Computed values

Calculations on tetragonal SrAu₄ZnIn (No. 119) with HSE06 hybrid DFT yield an E_f of -0.5 eV per atom.
Calculations on Nb2AlC (R-3m) with DFT (PBEsol) yield an E_f of -0.5 eV per atom.
Calculations on monoclinic LaHgHfBi₃ (No. 11) with HSE06 hybrid DFT yield an E_f of -0.5 eV per atom.
Calculations on tetragonal MgIn₂GeN₄ (No. 121) with PET-OMat-S (machine-learned potential) yield an E_f of -0.3 eV per atom.
Calculations on HfSn2Se6 (C2/m) with rVV10 yield an E_f of -0.6 eV per atom.
Calculations on monoclinic PdPtAgS₃ (No. 12) with HSE06 hybrid DFT yield an E_f of -0.4 eV per atom.
Calculations on rhombohedral InGa₅BAs₇ (No. 160) with DFT (PBEsol) yield an E_f of -0.1 eV per atom.
Calculations on trigonal GaAl₅As₅Sb (No. 156) with HSE06 hybrid DFT (remark: doubtful: it includes the strain energy of another functional's geometry) yield an E_f of -0.5 eV per atom.
With r2SCAN meta-GGA, we obtain for tetragonal TiV₂Sb (No. 131) an E_f of -0.3 eV per atom.
With HSE06 hybrid DFT, we obtain for orthorhombic Mg₂CdSc₆Zn₃ (No. 65) an E_f of -0.3 eV per atom.
With r2SCAN meta-GGA, we obtain for orthorhombic Ag₂GeS₂Se (No. 36) an E_f of -0.3 eV per atom.
With DFT (PBEsol), we obtain for cubic GaAl₆BN₈ (No. 216) an E_f of -1.2 eV per atom.
With MACE-MPA-0 (machine-learned potential), we obtain for Au2SbTe (P-6m2) an E_f of 0.0 eV per atom.
With HSE06 hybrid DFT, we obtain for Al5As3O3 (Pmm2) an E_f of -1.5 eV per atom.
With HSE06+D3(BJ), we obtain for Pt3TeSSe4 (Cm) (remark: doubtful: it includes the strain energy of another functional's geometry) an E_f of -0.4 eV per atom.
With PET-OMAD-S+D3(BJ) (machine-learned potential), we obtain for cubic Ba₄Te₃S (No. 221) an E_f of -1.8 eV per atom.